Simulation summary

| compound | case | method | remark | preferred charge state in the p-type limit (Fermi level at the GaAs VBM) [e] | stable charge state at the CBM of GaAs [e] |
|---|---|---|---|---|---|
| interstitial hydrogen close to the interface between pseudomorphic In0.5Ga0.5P and GaAs(001) | GaAs side of interface 1 at 7.1 Å, 1 As + 1 Ga bonded (q = +1) and 1 Ga bonded (q = -1) | DFT-r2SCAN | one site in one model; shallow levels aren't counted | 1 | -1 |
| As vacancy with added H near the interface of Al2O3 on GaAs(001) terminated by arsenic | 0.7 Å deep in GaAs, interface 1, top As-terminated GaAs(001)/Al2O3 interface | HISS | one site in one model; shallow levels aren't counted; a stable charge may be missing; its depth differs with its charge | 0.00 | -1 |